Computed values

At the HSE06 level, TlMgAs (P4/nmm, #129) (cell parameters taken from MgTlSb) shows a computed smallest direct gap of 0.282 eV. At the r2SCAN level, Ba2HgO2Br2 (C2/m) (+2.4% uniaxial strain along [001]) shows an energy relative to the unstrained cell of 1.948 meV/atom and a uniaxial stress, positive in tension of 0.968 GPa. According to r²SCAN+SOC, AlCo$_2$Pt (I$\bar{4}$m2, #119) has a net moment of 0.78 μB per atom. According to rMGGAC, In$_5$As$_4$Sb (I$\bar{4}$m2, #119) has a computed band gap of 0.88 eV.